* Hg2ZnSb2 (space group P3m1, no. 156), +0.5% (0001) biaxial strain: PBEsol+D3(BJ) calculated band gap 0.00 eV
* Ca6HfS8 (space group Fm-3m, no. 225), uniaxially strained by +3% along [111]: WC hole mass (harmonic mean over directions) 0.623 m_e
* Au5Mn2Sb (space group I4/mmm, no. 139): DFT-HSE06 (remark: doubtful: it includes the strain energy of another functional's geometry) formation energy -0.16 eV per atom
* NiAgCu6 (space group Pmm2, no. 25): EAM (force field) volume 12.7 Å³ per atom
* tantalum monoarsenide (space group I41md, no. 109), [110]–[001] shear strain: +1.8%: DFT-r2SCAN energy relative to the unstrained cell 1.535 meV/atom, shear stress 1.563 GPa
* KNiRhCl6 (space group P-31c, no. 163): DFT-HSE06 magnetic moment 0.22 μB per atom
* LaFeIrAsP (space group C222, no. 21): DFT-r2SCAN density of states within about 0.2 eV of the Fermi level 0.478 states/eV per atom
* WMo4Si3 (space group I4/mcm, no. 140), [100]–[001] shear strain: +2.25%: DFT-r2SCAN (remark: doubtful: two programs disagree under PBEsol) extinction coefficient at 589 nm 2.887